First-principles data

* Ti2GaN (space group R3m), (11-20) surface, 7.4 Å film: HSE06 DOS within ~0.2 eV of EF 0.443 states/eV per atom
* CSiZr2 (space group Pmn21, no. 31), (1 0 0) facet, 8.0 Å film: PBEsol DOS within ~0.2 eV of EF 0.396 states/eV per atom
* Cu4LaSc (space group P6/mmm, no. 191), (10-10) facet, 11.0 Å film: r2SCAN DOS within ~0.2 eV of EF 0.695 states/eV per atom
* ZrRhAs (space group P-62m), (10-10) surface, 5.7 Å film: PBEsol (remark: doubtful: the cells may differ in a second way, such as a distortion that only some of them made, so their differences needn't come from the stated change) DOS within ~0.2 eV of EF 0.843 states/eV per atom
* AuGeZn (space group F-43m, no. 216), (1 1 0) facet, 8.6 Å film: optPBE-vdW (remark: doubtful) DOS within ~0.2 eV of EF 0.429 states/eV per atom
* AsCaPt (space group P-6m2, no. 187), (11-20) facet, 4.2 Å film: LDA DOS within ~0.2 eV of EF 0.513 states/eV per atom
* ZrMoN2 (space group Pnma), (010) surface, 7.6 Å film: vdW-DF3-opt2 DOS within ~0.2 eV of EF 0.444 states/eV per atom
* MgIrRhAl (space group F-43m), (110) surface, 6.4 Å film: optB88-vdW (remark: doubtful) DOS within ~0.2 eV of EF 0.681 states/eV per atom
* InSnSr2 (space group Fm-3m, no. 225), (1 1 0) facet, 8.5 Å film: vdW-DF-cx DOS within ~0.2 eV of EF 0.638 states/eV per atom
* NiPtScSn (space group F-43m, no. 216), (1 1 0) facet, 9.0 Å film: SOGGA DOS within ~0.2 eV of EF 0.662 states/eV per atom
* Sc5Bi4Se, (001) film, about 15 Å thick (on the ordered crystal's own axes), with In for the outermost Bi: optPBE-vdW DOS within ~0.2 eV of EF 0.589 states/eV per atom
* NiAs-type niobium monosulfide, (10-10) facet, 16.9 Å film: r2SCAN+D3(BJ)-ATM DOS within ~0.2 eV of EF 0.610 states/eV per atom
* GaIn4Sc5 (space group P4/mmm, no. 123), (1 0 1) facet, 9.4 Å film: MS1 (remark: doubtful) DOS within ~0.2 eV of EF 0.852 states/eV per atom
* Mg3Ru2Y4 (space group P2/m, no. 10): HSE06 DOS within ~0.2 eV of EF 0.570 states/eV per atom
* YScSb (space group P4/nmm), (100) surface, 4.3 Å film: MS-PBEl DOS within ~0.2 eV of EF 1.441 states/eV per atom
* CN2NbTi2 (space group I4mm, no. 107), (1 0 0) facet, 6.1 Å film: HSE06 DOS within ~0.2 eV of EF 0.394 states/eV per atom